Simulation summary

When BL As$_{2}$O$_{3}$ is calculated with r²SCAN+rVV10, the separation energy per unit area is 0.292 J m⁻², the shear stiffness is 25.0 GPa/nm and the van der Waals gap (nucleus to nucleus) is 2.56 Å. When Be on SiGe(110) is calculated with DFT (r2SCAN), the interface energy E$_{int}$ is 1.62 J m⁻². When Immm LiC(101) on Fd-3m Ge(110) is calculated with r²SCAN+rVV10, the work of separation per unit area is 0.589 J m⁻², the shortest interatomic distance across the interface is 1.99 Å and the potential step due to the interface dipole is -1.31 eV. When a tetragonal CuAl$_{2}$(110) contact on cubic YN(100) is calculated with r²SCAN+rVV10 with HSE06 band edges (remark: this method failed a lab check: a barrier's change between two metals on one substrate), the electron barrier height is -0.383 eV and the hole barrier height is 1.45 eV. We ran r²SCAN+rVV10 with HSE06 band edges on a fcc Au(111) contact on layered LiNbO$_{2}$(0001) (remark: this method failed a lab check: a barrier's change between two metals on one substrate) and found that its electron barrier height is 2.18 eV and its hole barrier height is 0.183 eV. We ran DFT (r2SCAN) on Pd$_{6}$Au$_{5}$As (space group Immm, No. 71) and found that its density ρ is 14.54 g/cm³, its E$_{hull}$ (compound itself excluded from the hull) is 2 meV per atom, its cohesive energy of the solid is 3.89 eV atom⁻¹ and its DOS at the Fermi level is 0.28 per eV per atom. We ran r²SCAN+rVV10 with HSE06 band edges on a fcc Au(100) contact on tetragonal K$_{2}$UO$_{4}$(001) (remark: this method failed a lab check: a barrier's change between two metals on one substrate) and found that its electron barrier height is 2.43 eV and its hole barrier height is 0.857 eV. When a tetragonal MoO$_{2}$(100) contact on rhombohedral RbNdO$_{2}$(0001) is calculated with r²SCAN+rVV10 with HSE06 band edges (remark: this method failed a lab check: a barrier's change between two metals on one substrate; 4f levels left out), the electron barrier height is 4.06 eV and the hole barrier height is 0.725 eV. When I4/mmm La2BiO2(103) on P21/m In6S7(001) is calculated with r²SCAN+rVV10 (remark: this method failed a lab check: work of separation), the work of separation per unit area is 0.876 J m⁻². We ran r²SCAN+rVV10 on a tetragonal Sn(110)/cubic FeNi$_{3}$(110) junction and found that its work of separation per unit area is 3.13 J m⁻², its shortest interatomic distance across the interface is 2.51 Å and its work function of the film minus that of the substrate is 0.0929 eV. We ran r²SCAN+rVV10 with HSE06 band edges on P63mc ZnO(0001)A on R-3m MgAl2Se4(0001) and found that its hole barrier from the film into the substrate is -1.24 eV and its electron barrier from the substrate into the film is -0.678 eV. We ran r²SCAN+rVV10 on a cubic ZrMo$_{2}$(111)/antifluorite Be$_{2}$C(111) junction and found that its shortest interatomic distance across the interface is 2.43 Å and its potential step due to the interface dipole is 2.05 eV. We ran r²SCAN+rVV10 on a tetragonal ZrO$_{2}$(101)/scheelite-type HfGeO$_{4}$(112) junction, lattice match 2 and found that its work of separation per unit area is 2.91 J m⁻², its shortest interatomic distance across the interface is 1.81 Å and its potential step due to the interface dipole is -0.378 eV. When Sc$_{2}$Fe$_{3}$Si (space group P6$_{3}$/mmc, No. 194) is calculated with DFT (r2SCAN), the compression modulus is 126 GPa. When orthorhombic ZnGeN$_{2}$(010) on top of orthorhombic LiB$_{3}$O$_{5}$(210) is calculated with r²SCAN+rVV10 with HSE06 band edges, the hole barrier from the film into the substrate is 2.82 eV and the electron barrier from the substrate into the film is -2.33 eV. When cubic Mg$_{2}$Ge(111) on top of cubic Li$_{2}$S(111) is calculated with r²SCAN+rVV10 with HSE06 band edges, the hole barrier from the film into the substrate is 2.78 eV and the electron barrier from the substrate into the film is -1.12 eV. We ran r²SCAN+rVV10 on Pm-3n Nb3Te(110) on Fd-3m Ca2Ta2O7(110) and found that its shortest interatomic distance across the interface is 1.92 Å and its potential step due to the interface dipole is 0.0444 eV. When a hexagonal Be(0001)/orthorhombic NiGe(101) junction is calculated with r²SCAN+rVV10, the work of separation per unit area is 3.09 J m⁻², the shortest interatomic distance across the interface is 2.15 Å and the work function of the film minus that of the substrate is 0.657 eV. We ran r²SCAN+rVV10 on a tetragonal V$_{5}$Si$_{3}$(100)/hexagonal WC(10$\bar{1}$0) junction and found that its work of separation per unit area is 5.36 J m⁻², its shortest interatomic distance across the interface is 1.96 Å and its work function of the film minus that of the substrate is -1.68 eV. We ran r²SCAN+rVV10 with HSE06 band edges on tetragonal GeO$_{2}$(100) on top of hexagonal CdSe(10$\bar{1}$0) and found that its hole barrier from the film into the substrate is -2.87 eV and its electron barrier from the substrate into the film is -0.576 eV. When Fm-3m Al(100) on Amm2 KNbO3(100), fit 2 is calculated with r²SCAN+rVV10 (remark: this method failed a lab check: work of separation), the work of separation per unit area is 0.613 J m⁻². We ran r²SCAN+rVV10 with HSE06 band edges on cubic BaSe(100) on top of tetragonal BaSe$_{3}$(001) and found that its hole barrier from the film into the substrate is 0.723 eV and its electron barrier from the substrate into the film is 1.53 eV. When a hexagonal La(0001) contact on cubic AlAs(110) is calculated with r²SCAN+rVV10 with HSE06 band edges (remark: this method failed a lab check: a barrier's change between two metals on one substrate), the electron barrier height is 0.695 eV and the hole barrier height is 1.29 eV. When a tetragonal SmSF(001)/hexagonal MoSe$_{2}$(0001) junction is calculated with r²SCAN+rVV10, the work of separation per unit area is 0.304 J m⁻², the shortest interatomic distance across the interface is 3.57 Å and the potential step due to the interface dipole is 0.0324 eV. We ran r²SCAN+rVV10 on a bcc Ta(110)/scheelite-type ZrGeO$_{4}$(001) junction, lattice match 2 and found that its shortest interatomic distance across the interface is 2.03 Å and its potential step due to the interface dipole is 0.635 eV. When SiO$_{2}$/HfO$_{2}$ (amorphous, oxide dipole layer with Ga/Zr = 50/50) is calculated with DFT (r2SCAN) (remark: a learned potential made the glass), the ΔVt is 0.006 V, the added thickness is 2.36 Å and the energy per cation relative to the crystalline oxide is 0.390 eV. When a tetragonal ZrSiSe(001)/rhombohedral BaTiF$_{6}$(10$\bar{1}$0) junction is calculated with r²SCAN+rVV10 (remark: this method failed a lab check: work of separation), the work of separation per unit area is 0.242 J m⁻². We ran r²SCAN+rVV10 on a cubic AlAs(110)/orthorhombic Sb$_{2}$S$_{3}$(100) junction and found that its work of separation per unit area is 0.401 J m⁻², its shortest interatomic distance across the interface is 2.41 Å and its potential step due to the interface dipole is 0.735 eV. We ran r²SCAN+rVV10 on monolayer α-In2Se3 (tetrahedral In down) on PtTe2 and found that its unrelaxed work of separation W$_{sep}$ is 0.303 J m⁻², its interlayer distance is 3.04 Å, its contact work function is 4.36 eV and its change in E$_{vac}$ after adding the 2D layer is 1.30 eV. We ran r²SCAN+rVV10 with HSE06 band edges on Na(110)/HfO$_{2}$(001) (baddeleyite structure) and found that its electron barrier height is 0.968 eV. We ran r²SCAN+rVV10 with HSE06 band edges on a trigonal Ag$_{2}$F(10$\bar{1}$0) contact on rhombohedral CuGaO$_{2}$(01$\bar{1}$2) (remark: this method failed a lab check: a barrier's change between two metals on one substrate) and found that its electron barrier height is 1.55 eV and its hole barrier height is 0.894 eV. We ran r²SCAN+rVV10 with HSE06 band edges on a 1T-PtTe$_{2}$(0001) contact on monoclinic CuNbO$_{3}$(110) (remark: this method failed a lab check: a barrier's change between two metals on one substrate) and found that its electron barrier height is 0.305 eV and its hole barrier height is 1.94 eV.